First-principles data

DFT-PBEsol run on Cr3Si-type triniobium aluminide, Ru_Nb, 1 out of 24 finished: substitutional energy = -0.80 eV
DFT-r2SCAN run on hexagonal YNi2Zn3 (P6/mmm), Sr_Y, 1 out of 6 finished: substitutional energy = 1.30 eV
DFT-r2SCAN run on gamma titanium aluminide, Mo_Al, 1 out of 16 finished: substitutional energy = 0.80 eV
DFT-r2SCAN run on Ti2InN (P63/mmc), Pt substituting for Ti, 1 in 16 finished: substitutional energy = 2.43 eV
DFT-HSE06 run on CeNi2Al3 (P6/mmm), K substituting for Ce, 1 in 6 (remark: doubtful: it includes the strain energy of another functional's geometry) finished: substitutional energy = 4.31 eV
TM run on YAG (YAG) (Ia-3d), Sc_Y, 1 out of 12 (remark: doubtful: it includes the strain energy of another functional's geometry) finished: substitutional energy = 0.70 eV
DFT-PBEsol run on monoclinic ScIn2AlN4 (P2/m), S_N (next to 2 Al, 3 In and 1 Sc), 1 out of 16 finished: substitutional energy = 1.32 eV
vdW-DF3-opt2 run on cubic WIr3 (Pm-3m), Mo_W, 1 out of 8 (remark: doubtful: it includes the strain energy of another functional's geometry) finished: substitutional energy = 0.00 eV